Calculations on CaSe₂ in C2/c, no. 15 with AM05 yield an average volume per atom of 25.3 A^3/atom.